{"compound": "C12H6Se6", "space_group": "C2/c", "system": "at 4 gigapascals", "method": "r2SCAN+D4", "calculated smallest direct gap [eV]": 0.870}
{"compound": "hexagonal perovskite BaNiO3", "method": "DD-r2SCANH", "calculated smallest direct gap [eV]": 3.751}
{"compound": "cubic BaTiO3", "space_group": "Pm-3m", "method": "r2SCAN meta-GGA", "calculated smallest direct gap [eV]": 2.281, "measured": "band gap = 3.41 eV (thermal gap from high-temperature equilibrium conductivity (above 600 C), conductivity minimum vs PO2)"}
{"compound": "GeS2", "space_group": "P3121", "method": "DD-PBE0", "calculated smallest direct gap [eV]": 3.009}
{"compound": "In3Al2P4As", "space_group": "R3m", "method": "HSE06 hybrid DFT", "calculated smallest direct gap [eV]": 1.628}
{"compound": "In3GaPAs3", "space_group": "Cm", "method": "GW (G₀W₀@r2SCAN)", "calculated smallest direct gap [eV]": 0.629}
{"compound": "CH3N3O2S", "space_group": "P-1", "method": "r2SCAN meta-GGA", "calculated smallest direct gap [eV]": 4.656}
{"compound": "2H-YCuO2", "space_group": "P63/mmc", "system": "-1.5% biaxial strain parallel to (0001)", "method": "mBJ", "calculated smallest direct gap [eV]": 2.907}
{"compound": "Ga2SeS", "space_group": "P2/m", "system": "uniaxial strain ∥ [010]: +1%, transverse dimensions constant", "method": "PBE0", "calculated smallest direct gap [eV]": 3.085}
{"compound": "C5H8F4N2O", "space_group": "C2/c", "system": "at 2 gigapascals", "method": "HSE06+D3(BJ)", "calculated smallest direct gap [eV]": 6.414}
{"compound": "Ba2CdS3", "space_group": "Pnma", "system": "under +5.4% shear between [100] and [001]", "method": "HSE06@PBE", "calculated smallest direct gap [eV]": 2.992}
{"compound": "Mg4TiSnO8", "space_group": "P-1", "method": "MS2", "calculated smallest direct gap [eV]": 3.037}